Computed values

## gas-phase ion-pair formation e⁻ + 1,3-C4H6 → C2H3⁺ + C2H3⁻ + e⁻, parent molecule: 1,3-butadiene
ωB97M-V//ωB97X-D3(BJ) results
remark: not checked against measurements
thermochemical reaction threshold ΔE(0 K): 12.68 eV

## aqueous oxidation of the Si-P bond of SiH2(OH)-PH2 (a cluster model of phosphorus-doped silicon) by H2O2, microsolvated by 3 additional H2O, c(etchant) = 1 mol/L, oxidation in multiple steps
PBE0-D3(BJ)/SMD//B3LYP-D4 results
remark: this method missed its lab check; in ωB97M-V/SMD it lies below a neighboring minimum, so is no barrier from that side
relative Gibbs energy of TS1 (Si-O bond forming and H transfer, 25 °C, separated reactants taken as zero): 67.5 kJ/mol

## CCHCCHCC adsorbed on Ru(10-15)
r2SCAN+rVV10//rev-vdW-DF2 results
remark: the same calculation in rev-vdW-DF2 missed its lab check
formation energy ΔE$_{f}$ with respect to gaseous CH$_{4}$ and H$_{2}$: 6.68 eV

## bare Rh(111) surface, surface Rh atom (bonded to 9 Rh, and to Cl and Mo of the adsorbate; 0.2 Å above the adsorbate-free surface's top heavy atom; one of 2 alike) beside the adsorbed product of the step MoCl5 → MoCl4* + Cl*, surface coverage 1.01 nm⁻²
RPBE ΔSCF on r2SCAN+rVV10 geometries results
remark: its lab check passed, but had no case like this; the product may have lower forms
E$_{B}$(Rh 3d5/2) (E$_{F}$ = 0, calibrated to one experimental line): 306.97 eV
Rh 3d5/2 CLS relative to the substrate component: -0.25 eV

## phosphosilicate glass with one P to eight Si (modelled as Si32P4O74), one Ne atom, at one cell's bottleneck, in a ring of 9 Si, 1 P and 10 O atoms, centred 2.21 Å from the nearest atom of the undisturbed glass, closest contact Ne to O 2.49 Å
r2SCAN on r2SCAN+rVV10 geometries results
remark: not checked against measurements; the glass is a bond-switching model
permeation energy barrier ΔE$_{perm}$ (top of the easiest pathway through the glass, with the free gas as zero): 0.36 eV
percolation barrier for diffusion through the glass, measured from the deepest site: 0.42 eV

## Al(CH3)2Cp adsorbed on Al/Sc-terminated Al3Sc(111)
optB88-vdW//rev-vdW-DF2 results
remark: the same calculation in rev-vdW-DF2 missed its lab check on binding energies
G$_{ads}$ (harmonic), 10 Pa, 200 °C: -0.01 eV
G$_{ads}$ (harmonic), 10 Pa, 300 °C: 0.28 eV
G$_{ads}$ (harmonic), 10 Pa, 400 °C: 0.57 eV

## In-substituted AlN in the layered hexagonal phase, kept flat, with In at 33.3% cation-site occupancy, Al$_{32}$In$_{16}$N$_{48}$ SQS supercell, one configuration, coherent with wurtzite (0001) at +2% biaxial strain
GGA-PBEsol results
remark: not checked against measurements
energy above the wurtzite film: 367.5 meV per formula unit

## gas-phase reaction InCl3 + HF → InFCl2 + HCl
PBE0-D3(BJ) results
remark: not checked against measurements
reaction enthalpy change, ΔH$_{rxn}$ (298 K): 58.8 kJ/mol
ΔrS(298 K, 1 bar): 13 J/(mol K)

## gaseous SiCl3(O2CH), name: trichloro(formato)silane
ωB97X-D3(BJ) results
maximum Cl–Si–O valence angle: 154 °
angle O-Si-O: 49 °

## H/Si(001)-(2×1), reaction H* + H* → H2(g) (recombinative desorption) with one atom from each of two neighbouring top atoms that aren't dimerised (GeH-H and GeH-H), slab model with a 2.36 nm² lateral cell
HSE06-D3(BJ)//r2SCAN+rVV10 with a CCSD(T) cluster correction results
remark: not checked against measurements
reaction energy to the separated products: -0.07 eV
ΔE$_{r}$ to the adsorbed product state, prior to desorption: -0.10 eV
desorption energy E$_{des}$ (gaseous product): 0.03 eV

## wurtzite GaN with Y on 33.3% of the cation sites, (0001) film at -1% biaxial strain, one quasi-random Ga32Y16N48 cell
r²SCAN results
remark: not checked against measurements
electromechanical coupling coefficient k_t²: 7.8 %

## LuPd2Sn (Fm-3m)
RPBE + Boltzmann transport with electron-phonon scattering results
remark: the same calculation in r2SCAN missed its lab check
ρ$_{ph}$(295 K): 39.7 μΩ-cm
phonon-limited electron mean free path at 295 K, calculated as ρλ divided by the phonon-limited resistivity: 3.48 nm

## H-terminated Si$_{0.5}$Ge$_{0.5}$(100)-(2×1) (one H per dimer atom), surface Ge atom (bonded to H and 2 Ge, and to Sn of the adsorbate; 0.1 Å above the adsorbate-free surface's top heavy atom) beside reacted Sn(NMe2)4 (split into C6H18N3Sn (on Ge) and C2H6N (on Si)), surface coverage 0.82 nm⁻²
r2SCAN ΔSCF on r2SCAN+rVV10 geometries results
remark: its lab check passed, but had no case like this; one random arrangement of the alloy; a 3p hole stands in for the 3d one; other products may be lower
Ge 3d5/2 XPS peak position on a binding-energy scale zeroed at the adsorbate-free surface's vacuum level and calibrated with one measured line: 33.84 eV
Ge 3d5/2 CLS relative to the substrate component: 0.21 eV
Ge 3d5/2 XPS shift due to initial-state effects, measured from the substrate's own peak: 0.10 eV
final-state contribution to the Ge 3d5/2 core-level shift relative to the substrate peak: 0.11 eV

## pristine W(100), one impact of a neutral 8 eV He atom, incident along the normal, on a line that passes 1.86 Å from W at the top and 1.99 Å from W at the top, slab at 0 K, at the moment of the greatest force on the projectile
r2SCAN molecular dynamics results
remark: one trajectory, not a mean
force felt by the impacting particle: 9.7 eV/Å
r$_{NN}$(projectile–W): 1.46 angstrom
depth of the impinging particle referenced to the topmost atom of the host (positive downwards): 0.55 angstrom
projectile's kinetic energy: 1.37 eV

## vacant O site near the interface of (001)-oriented monoclinic HfO$_{2}$ on amorphous SiO$_{2}$, 1.5 Å into the monoclinic HfO2 from interface 1, total charge +2, reaction: H in the O vacancy + H on a nearby anion → the vacancy + H2
HISS + transition-state theory with a kT/h prefactor results
remark: one path at one site in one model; not checked against measurements
log10(k$_{forward}$ [s⁻¹]), ZPE included, at 125 °C: -9.2
log10(k$_{forward}$ [s⁻¹]), ZPE included, at 400 °C: 0.1
log10 of the ZPE-corrected reverse rate constant in s⁻¹ at 125 °C: 10.1
log10 of the ZPE-corrected reverse rate constant in s⁻¹ at 400 °C: 11.5

## reaction Ni(acac)2* → Ni(acac)* + acac* on Ni/Si-terminated NiSi(111) precovered with 1.3 acac per nm², 1.54 nm² cell, acac: acetylacetonate
rev-vdW-DF2 results
remark: this method missed its lab check on clean surfaces' barriers; the saddle has no imaginary mode on a rigid slab; it binds differently on the clean surface; DFT didn't follow the whole path; the clean surface's value is doubtful
change in transition-state energy from the clean surface, with both energies relative to the gas: 0.87 eV

## V_O defect in amorphous In-Ga-Zn oxide, In/Ga/Zn = 1/2/1, N = 171 atoms, sample 4
HSE results
remark: a learned potential made the glass; not checked against measurements; corrected for the glass's own relaxation
activation energy for long-range migration out of the deepest trap site, charge +2: 1.86 eV

## amorphous WO$_{3}$ with an OH density of 4.1 nm⁻², as a model of native W oxide, reaction butanal → C4H7O* + H* (as an enolate), 1.46 nm² of surface per supercell
HSE06-D3(BJ)//r2SCAN+rVV10 results
remark: r2SCAN+rVV10 missed its lab check on barriers; a lower path may exist; one patch of a glass that a learned potential made
activation energy from the adsorbed state: 1.33 eV
ΔE$_{TS}$ (vs. separated reactants): 0.34 eV

## Ir(111), with a quarter layer of O in fcc hollows (2×2), Hf atom (in HfI3; bonded to 3 I, and to 2 O and 2 Ir of the surface) of reacted HfI4 (split into HfI3 (on Ir and O) and I (on Ir)), coverage 0.98 per nm²
RPBE ΔSCF on r2SCAN+rVV10 geometries results
remark: not checked against measurements; other products may be lower; less sure for a transition metal in a compound
ΔE$_{B}$(Hf 4f7/2) relative to Hf bound to 4 I in HfI$_{4}$(g), with the adsorbate-free work function φ added to the Fermi-referenced E$_{B}$: -2.25 eV

## [GeF$_{3}$(OH)(H$_{2}$O)$_{2}$](aq), singlet with an octahedral ligand arrangement
ωB97M-V/SMD//B3LYP-D4 with no outer waters results
minimum germanium–fluorine Wiberg bond index: 0.54
largest Ge–F Wiberg bond order: 0.57
WBI of the Ge–O(hydroxide) bond: 0.72
WBI(Ge–OH₂): 0.35

## Ti substituting for one Si atom in the outermost atomic layer of Si-terminated CoSi$_{2}$(111), Ti moves off-site on relaxation
rev-vdW-DF2 results
remark: this method missed its lab check on pure metals; the thin clean slab is slightly more stable with its upper planes slid
E$_{f}$(Ti_Si) with respect to solid Ti and Si: -0.09 eV
ΔE$_{seg}$ (this site minus the equivalent site at 6.1 Å depth): 0.15 eV

## sinoite (disilicon dinitride oxide), V$_\text{O}$–V$_\text{O}$ pair, charge +2, atom: Si with 3 N at 1.65 Å, 2.2 Å from the defect
HSE06 ΔSCF on r2SCAN geometries results
remark: such values missed their lab check; the frozen core may make Si's shifts 10 to 20% too large
E$_{B}$(Si 2p) − E$_{B}$(Si 2p, perfect crystal): 1.77 eV

## tetragonal BaTiO3 (P4mm), In on Ba's site
r²SCAN results
remark: the perfect host is probably unstable at 0 K
number of unpaired spins in charge state +1: 0.0
number of unpaired spins in charge state 0: 1
number of unpaired spins in charge state -1: 0.0
In local moment for q = 0 (PAW sphere): 0.44 μ_B

## one Ar atom on free-standing monolayer h-BN with a ten-atom hole (two fused rings) whose 8 rim atoms each carry one H, the relaxed defect's two sides differ, and one is called the upper, in its physisorption well on the upper side
r2SCAN+rVV10 results
height above the sheet's mid-plane: 2.17 Å
in-plane distance from the defect centre: 0.45 angstrom
Bader net charge Q_Ar: -0.01 e
shortest distance between the guest Ar and the H atoms of the sheet: 3.06 angstrom
shortest distance between the guest Ar and the N atoms of the sheet: 3.63 angstrom
greatest distance by which a membrane atom is displaced: 0.19 angstrom

## (Sr, Hf)-codoped w-AlN with Sr on 4.17% and Hf on 4.17% of cation sites, relaxed lattice parameters and positions (zero stress), one Al$_{44}$Sr$_{2}$Hf$_{2}$N$_{48}$ SQS, no configurational averaging
r2SCAN+rVV10 results
static dielectric constant perpendicular to c at fixed strain: 8.39
static dielectric constant along c at fixed strain: 10.87

## e + IrF$_{4}$ → F + IrF$_{3}$+ + 2e (dissociative ionization, gas phase)
CCSD(T)//ωB97X-D3(BJ) results
remark: not checked against measurements; includes a large, rough spin-orbit shift; a ground state's spin is unsure
thermochemical reaction threshold ΔE(0 K): 14.63 eV

## W replacing one Ni atom at a depth of 0.7 Å in Ni-terminated δ-Ni$_{2}$Si(100), unit cell with b < a < c
RPBE on rescaled rev-vdW-DF2 geometries results
remark: the same calculation in rev-vdW-DF2 missed its lab check on pure metals
ΔE$_{seg}$ (this site minus the equivalent site at 3.8 Å depth): 0.46 eV

## gas-phase abstraction Ru(dmbd)(CO)3 + OH → Ru(CH3C(CH2)C(CH2)CH2)(CO)3 + H2O, dmbd: 2,3-dimethylbutadiene
ωB97X-D3(BJ) results
reaction entropy ΔS$_{r}$ (298 K, 1 bar): 12.1 J/(mol K)
ΔZPVE from reactants to products: -2.8 kJ/mol

## Hf(OiPr)4 adsorbed on β-Si3N4(0001) with 6.0 NH2 and 6.0 NH per nm², 0.67 intact molecules per nm²
HSE06-D3//r2SCAN+rVV10 results
remark: not checked against measurements; counts from the monomer, though the vapour can be largely dimers
electronic adsorption energy ΔE$_{ads}$, exothermic negative: -1.49 eV

## clean NiAl(110) slab, N atom (bonded to 2 C and Si) of intact adsorbed SiH2(NMe2)2, surface coverage 1.08 nm⁻²
r2SCAN on r2SCAN+rVV10 geometries results
Bader effective charge of nitrogen in the ground state: -1.57 e

## O_i in a-In-Ga-Zn-O (In:Ga:Zn = 10:1:1), at a site where it rests at charge 0 as a peroxide ion, with O bonded to In at 2.12 Å, Ga at 2.15 Å, and O bonded to In at 2.17 Å, In at 2.18 Å, Fermi level at the conduction band minimum, against ½O2
HSE results
remark: a learned potential made the glass; not checked against measurements, and a related check on crystals missed; a single hole may be bound too weakly; one site in one model; a lower form of another sort isn't counted
defect formation energy E^f[X^q] for q = -1: 0.53 eV

## amorphous HfO$_{2}$ surface at a coverage of 6.7 OH per nm², surface O atom (bonded to H and Hf, and to Hf of the adsorbate; accepting an H bond from O; 1.7 Å below the adsorbate-free surface's top heavy atom) beside the adsorbed product of the step O-H* + Hf(NMe2)4 → O-Hf(NMe2)3* + HNMe2, surface coverage 0.84 nm⁻²
PBEsol ΔSCF on r2SCAN+rVV10 geometries results
remark: its lab check passed, but had no case like this; one small patch, and a learned potential made the glass; the product may have lower forms
O 1s XPS peak position on a binding-energy scale zeroed at the adsorbate-free surface's vacuum level and calibrated with one measured line: 536.26 eV
O 1s CLS relative to the substrate component: 1.75 eV